Calculated properties

## monoclinic hafnium oxide, W dopant on a Hf site adjacent to a Sn dopant on a Hf site (W_Hf–Sn_Hf), charge 0, spin 1, about C1 symmetry, nucleus: O with 1 W at 2.02 Å and 2 Hf at 2.06 to 2.15 Å, 2.02 Å from the atom with the most spin
PBEsol on HSE06 geometries results
¹⁷O isotropic hyperfine coupling constant: -0.16 MHz
¹⁷O anisotropic hfi parameter (A∥ − a)/2: -2.17 MHz
eQV_zz/h at the ¹⁷O nucleus: -2.15 MHz
∫(ρ↑ − ρ↓) dV over the atom's Voronoi cell: 0.061 electrons

## threefold-coordinated Si with back bonds to one Ge, one O and one Si near the interface of HfO2/SiO2 on Si-strained Si0.5Ge0.5(001), 0.4 Å into the Si0.5Ge0.5 from interface 4, the lower (001) face of Si0.5Ge0.5 against SiO2, total charge -1, reaction: Si-H + H in a bond of the channel → bare Si + H2
r²SCAN results
remark: one path at one site in one model; the bonds that change differ from those named; only H's modes are counted; the same calculation in HSE06 missed its lab check
zero-point energy of the transition state minus that of the reactant state, with hydrogen: -0.121 eV
zero-point correction to the forward migration or reaction barrier for ²H: -0.086 eV
change in reverse barrier height due to zero-point energy, H case: -0.046 eV
zero-point shift of the backward barrier, ²H: -0.033 eV
ΔE_ZPE (reaction, H): -0.075 eV
ZPE correction to the reaction energy (D): -0.053 eV

## H2 adsorbate on the Al termination of θ-CuAl2(001) with an existing hydrogen adlayer of 21.9 atoms nm⁻², simulation cell of 1.46 nm² in the surface plane
optB88-vdW//rev-vdW-DF2 results
remark: the same calculation in rev-vdW-DF2 missed its lab check on clean surfaces; a stray imaginary mode, so a lower structure may lie near
binding energy to the surface (negative if bound): -0.06 eV
coverage-induced change in adsorption energy from the clean surface (positive if weaker): 0.01 eV

## the second intermediate in the aqueous cleavage of the Si-O bond of Si(OH)3-OB(OH)2 (a cluster model of borosilicate glass) by H3PO4 with H3O⁺, 3 further explicit waters, etchant at 1 mol/L, its parts already together, associative path; at this point: adduct
B3LYP-D4/C-PCM results
length of the Si–O bond to the leaving group: 1.979 Å

## amorphous oxide of In and Zn in the atomic ratio 1:2, In atom (bonded to 5 O; to 6 O without the defect; 2.42 Å from the defect) at an O vacancy with one H 2.4 Å away (charge -1; as H on metal; the missing O was bonded to 2 In and 2 Zn; the metals nearest to the vacant site are In at 1.8 Å, Zn at 2.2 Å, In at 2.4 Å, Zn at 2.4 Å and Zn at 3.5 Å)
r²SCAN results
remark: such values missed their lab check, which had only other elements; a learned potential made the glass; it may ionize in a larger cell; metals trap two of the electrons, and in HSE06 such forms are almost never as stable as charge +1
¹¹⁵In quadrupole coupling C_Q (eQV_zz/h): 228 MHz
asymmetry parameter η of the electric field gradient tensor: 0.10

## baddeleyite-type (P21/c) ZrO2 with La substituting 6.25% of the cations, dopant-compensating vacancies on 1.56% of the O sites and additional uncompensated vacancies on 3.12% of the O sites, fully relaxed, single Zr30La2O61 SQS
r2SCAN+rVV10 results
remark: not checked against measurements
energy difference from the polar Pca2_1 phase, E − E(Pca2_1): -7.5 meV per formula unit

## cubic vanadium (V) (space group Im-3m), B at a vacancy trap site, B adjacent to 14 V
PBEsol on rescaled r2SCAN geometries results
remark: not checked against measurements; run without spin, though r2SCAN would give the crystal moments
ZPE-uncorrected E_bind(B_i–vacancy) with attraction taken as positive: 2.51 eV
energy released when the vacancy captures an interstitial B atom (positive if exothermic, with r²SCAN zero-point correction): 2.57 eV

## amorphous Ga-Zn oxide (Ga:Zn = 5:1), Ga atom (with a share of the trapped electrons; neighbours O at 1.91, 2.09, 2.18 and 2.27 Å; nearest metal Zn at 2.58 Å; 1.52 Å from the defect) at an O vacancy with one H 2.4 Å away (charge -1; as H on metal; the missing O was bonded to 2 Ga and 1 Zn; the metals nearest to the vacant site are Ga at 1.5 Å, Zn at 1.7 Å, Ga at 2.1 Å, Ga at 2.6 Å and Ga at 2.9 Å)
LAK on r2SCAN geometries results
remark: such values missed their lab check; a learned potential made the glass; metals trap two of the electrons
quadrupole interaction constant C_Q of the ⁷¹Ga nucleus: -24.7 MHz
asymmetry parameter η of the electric field gradient tensor: 0.66

## one Ca atom on a free-standing 1H-WSe2 sheet with an O impurity on one Se site of the upper surface, at the saddle point for penetration through the sheet
r2SCAN+rVV10 results
deformation energy, E_def, of the 2D sheet: 6.82 eV

## bare C54-TiSi2(001), recoil ejection of Si from the surface, kick along the outward normal to the Si atom, which has 4 Si-Ti and 3 Si-Si bonds to the surface and is outermost, 1.57 nm² cell at 0 K
r2SCAN+rVV10 on r2SCAN geometries results
remark: not checked against measurements
ΔE for removal of neutral Si to infinity (all atoms frozen): 5.64 eV

## amorphous In-Ga-Zn-O (In:Ga:Zn = 1:2:1), O atom (neighbours Zn at 1.92 Å (which has 4 O), Ga at 1.99 Å (5 O), Ga at 2.09 Å (6 O), In at 2.18 Å (6 O)), no defects, quench #8, broadening = 1 eV, energy calibrated to expt. ZnO peak
r2SCAN with half a core hole results
remark: not checked against measurements; a learned potential made the glass
O K-edge absorption intensity at the top of peak 1 of 2 (as a cross section): 1.01 Mb
O K-edge absorption cross section at the 2nd of 2 peaks: 0.91 Mb

## orthorhombic rhodium silicide (RhSi) (space group Pnma), Re diffusing by the vacancy mechanism, at a Rh lattice site with a paired Rh vacancy, cell axes ordered b < a < c
PBEsol on r2SCAN geometries results
remark: not checked against measurements
vacancy–solute binding energy, positive for attraction: 0.23 eV

## Ru(EtCp) adsorbed on Ru(10-15) precovered with 11.8 O per nm², simulation cell of 1.35 nm² in the surface plane
rev-vdW-DF2 results
remark: the search may have missed a lower arrangement of the layer
adsorbate net charge from Bader charge analysis: 1.15 e
work function shift upon adsorption: -1.35 eV
highest harmonic vibrational frequency of the adsorbate: 3152 cm-1

## amorphous SrTiO3, reaction Ti-O + HF → Ti-F + H-O of one molecule with one Ti-O bond, at one 1.78 Å bond picked as typical, with the attacked Ti bonded to 4 O, and the leaving O to 1 Ti and 3 Sr at angles of 99°, 108° and 133° to the bond, in the product
r2SCAN+rVV10 results
remark: a learned potential made the glass; other bonds change too; the molecule splits at another bond first; the attacked bond doesn't fully break
QTAIM charge of the attacked Ti center: 2.19 e
q_Bader(leaving O): -1.35 e
Bader charge on the F atom of the molecule: -0.85 e
Bader effective charge of the H atom that undergoes transfer: 0.62 e

## Os-doped 2H-MoSe2 (P63/mmc) with 4.17% of Mo sites substituted (6.7×10²⁰ cm⁻³), 3D bulk layered phase, charge-neutral ordered dopants, undoped r2SCAN+rVV10 cell, mm2 dopant site, no spin-orbit
TASK on r2SCAN+rVV10 geometries results
remark: not checked against measurements; another form is close in energy, and other methods may prefer it
energy shift of the top of the valence band on doping, with the cores of the host atoms lined up: -0.062 eV
remaining spectral weight at the top of the valence band: 91 %
Os contribution to the valence band maximum: 4.6 %
host-core-aligned shift of the conduction band minimum (CBM) with doping: 0.007 eV
conduction-band-edge spectral weight after doping: 57 %
Os-projected weight of the conduction-band edge: 0.7 %

## hafnon (hafnium silicate), Bi dopant on a Si site (Bi_Si)
r2SCAN with HSE06 band edges results
remark: spin-orbit coupling matters here, and is left out; an unsure finite-size correction; may be too deep; the carriers may be the host's own; a charge may not be stable; the host's gap may be too narrow; this method missed its lab check
transition level (4-/3-) above Ev: 6.58 eV
transition level (4-/3-) below Ec: 0.66 eV
transition level (5-/4-) above Ev: 6.63 eV
transition level (5-/4-) below Ec: 0.62 eV

## low-quartz SiO2 (0001) surface covered with geminal silanols at 9.7 OH groups per nm², etch step (*O)2SiF2 + ClF3(g) → (*O)SiF3 + *OClF2 (ClF3 breaking the Si-O back bond), periodic slab with a lateral area of 1.44 nm²
transition-state theory on RPBE//r2SCAN+rVV10 results
remark: r2SCAN+rVV10 missed its lab check on barriers; a lower path may exist; this method's largest rise lies between other states
log10(r/s⁻¹) for barrier crossing per vacant site from the gas at 1 Torr and 25 °C: -30.6
log10(r/s⁻¹) for barrier crossing per vacant site from the gas at 1 Torr and 250 °C: -17.4
log10(r/s⁻¹) for barrier crossing per vacant site from the gas at 1 Torr and 600 °C: -10.1
log10(k/s⁻¹) for barrier crossing from the adsorbed state at 25 °C: -20.5

## the reaction Co(acac)2* → Co(CH3C(O)CHC(CH2)O)(acac)* + H* on Al/Co-terminated CoAl(110), acac: acetylacetonate
harmonic transition-state theory on RPBE//rev-vdW-DF2 results
remark: the program warned about an electronic state; the reactant is unbound in this method, so this means little
log₁₀ of the forward rate constant kf (s⁻¹) at 200 °C: 7.8
log₁₀ of the forward rate constant kf (s⁻¹) at 300 °C: 8.7
log₁₀ of the forward rate constant kf (s⁻¹) at 400 °C: 9.4

## aqueous cleavage of the Si-H bond of SiH(NH2)2-H (a cluster model of hydrogen-rich nitride or polysilazane) by F⁻, extra explicit waters: 3, etchant: 1 M, mechanism: associative
r2SCAN-D4/SMD//B3LYP-D4 results
remark: this method missed its lab check
relative Gibbs energy of IM3 at 25 °C (bond broken, new group bound to the center, separated reactants = 0): 14.4 kJ mol⁻¹
ΔG(TS4) vs. separated reactants (Si-N breaks, H transfer, 25 °C): 15.3 kJ mol⁻¹
ΔG of the product complex vs. separated reactants (25 °C): -60.7 kJ mol⁻¹

## 4H-SiC (space group P63mc), Ti on Si's site next to interstitial O, 4H polytype, charge +1, spin 1/2, on the quasi-cubic site of Si, about Cs symmetry, nucleus: Si with 4 C at 1.84 to 1.88 Å, 1.84 Å from the atom with the most spin, mean of 2 alike
r2SCAN on HSE06 geometries results
∫(ρ↑ − ρ↓) dV over the atom's Voronoi cell: 0.000 electrons

## zinc-blende indium arsenide (space group F-43m), Co dopant on an In site (Co_In), q = -1, 3 unpaired spins
r²SCAN results
distance between Co and its 4 nearest As neighbours: 2.42 Å

## oxygen vacancy (V_O) in the vicinity of the GeO2/Ge(001) interface, 0.4 Å from interface 1 in a-GeO2, coordinated by 2 Ge
HSE06 results
remark: one site in one model
total spin magnetisation in charge state +1: 1 μB
smallest Ge-Ge interatomic distance across the vacant site (charge state +1): 4.68 Å
maximum on-site spin moment from Hirshfeld partitioning, on Ge, charge state +1: 0.47 μB

## amorphous HfO2 film on amorphous InGa3Zn2O8, Ga atom (bonded to 3 O at 1.80 to 1.95 Å and 1 N at 1.92 Å; bonded to the added N; 1.9 Å into the amorphous InGa3Zn2O8 from the interface) at an O vacancy with 2 N in place of 2 O beside it (charge +6; 0.5 Å into the amorphous InGa3Zn2O8 from the interface) in a stack
PBEsol ΔSCF on HSE06 geometries results
remark: atoms' shifts narrowly missed their lab check; one small model of the interface; includes a wider rearrangement of the stack; an unsure alignment; atoms move off their sites; the defect has rebonded away from its first site
ΔEB(Ga 2p) referenced to the average line position inside the a-InGa3Zn2O8 layer without the defect: 0.54 eV
initial-state component of the Ga 2p binding-energy shift, referenced to the average peak position inside the pristine a-InGa3Zn2O8: 0.74 eV
final-state shift ΔEFS(Ga 2p) vs. the mean line inside a-InGa3Zn2O8 without the defect: -0.20 eV

## diamond (carbon), substitutional vanadium dopant, charge -1, spin 1, about Td symmetry, nucleus: V with 12 C at 1.82 to 2.57 Å, part of the defect and with the most spin
DD-PBE0 on HSE06 geometries results
remark: transition-metal guests' couplings missed their lab check; the orbital term is left out, and may be large
dipolar ⁵¹V hyperfine coupling T (A∥ = a_iso + 2T): 0.00 MHz

## trigonal tantalum hemicarbide (Ta2C) (space group P-3m1), N bound to the C vacancy, N adjacent to 6 Ta
r²SCAN results
remark: not checked against measurements
ZPE-uncorrected E_bind(N_i–vacancy) with attraction taken as positive: 3.20 eV
E_bind(N_i–vacancy) incl. ZPE (attraction positive): 3.21 eV

## diamond cubic Si (space group Fd-3m), C on Si's site next to Pt on Si's site, net spin 0 μB at charge 0 and 1 μB at charge -1
HISS results
remark: this method missed its lab check
acceptor level (-/0) above Ev: 1.12 eV
acceptor level (-/0) below Ec: 0.31 eV

## amorphous oxide of Ga and Zn in the atomic ratio 1:2, O atom (bonded to 4 Zn at 1.94 to 2.03 Å), pristine structure from quench run 5
r2SCAN with semicore states results
remark: such values missed their lab check; a learned potential made the glass
nuclear quadrupole coupling constant C_Q of ¹⁷O: 1.32 MHz

## α-alumina (space group R-3c), Zn dopant on an Al site adjacent to a Hf dopant on an Al site (Zn_Al–Hf_Al), charge -1, spin 1/2, about C1 symmetry, nucleus: Zn with 6 O at 1.91 to 2.25 Å, part of the defect, 2.82 Å from the atom with the most spin
r2SCAN on HSE06 geometries results
⁶⁷Zn electric quadrupole coupling e²qQ/h: 17.7 MHz
∫(ρ↑ − ρ↓) dV over the atom's Voronoi cell: 0.008 electrons

## CH2CH2OH on Cl/Ir(111) at an Cl precoverage of 7.8 atoms/nm², simulation cell of 1.03 nm² in the surface plane
r2SCAN+rVV10//rev-vdW-DF2 results
remark: the same calculation in rev-vdW-DF2 missed its lab check on clean surfaces; the layer rearranges into a higher form than its reference, and a lower one may exist; the search may have missed a lower arrangement of the layer
energy of formation from CH4(g), H2O(g) and H2(g): 2.13 eV
coverage-induced change in adsorption energy from the clean surface (positive if weaker): 1.02 eV

## O interstitial in low-density amorphous InGaZnO4 (5.53 g/cm³), relative to (1/2)O2 with EF at the CB minimum, site whose relaxed q = 0 state is a peroxy group, bonds in Å: first O to Ga 1.87 and Zn 1.95, second O to Zn 1.96 and 2.19
DD-PBE0 results
remark: a learned potential made the glass; not checked against measurements, and a related check on crystals missed; one site in one model
defect formation energy, q = -2: -2.93 eV

## unsupported 8-cation-layer Hf0.5Zr0.5O2 (112) slab cleaved from the tetragonal P42/nmc phase, indices based on a 3.6 × 3.6 × 5.2 Å unit cell, alternating Hf/Zr layers, 1 NH substituted for O per 37 Å² on each side
r2SCAN on r2SCAN+rVV10 geometries results
remark: not checked against measurements; it may have no barrier to the lower form; rough, as the bare film leaves this phase; only metastable
E_sub per O replaced by NH (referenced to the clean slab, NH3 consumed, H2O formed, negative if favored): 1.306 eV

## amorphous In-Zn oxide (In:Zn = 1:3), O atom (bonded to 4 Zn; 3.06 Å from the defect) at an O vacancy holding one H (charge +1; as H on metal; the missing O was bonded to 1 In and 3 Zn; nearest metals In at 1.8 Å, Zn at 2.1 Å, Zn at 2.2 Å, Zn at 2.2 Å and In at 3.3 Å)
r²SCAN results
remark: such values missed their lab check; a learned potential made the glass
nuclear quadrupole coupling constant C_Q of ¹⁷O: -2.12 MHz
asymmetry parameter η of the electric field gradient tensor: 0.69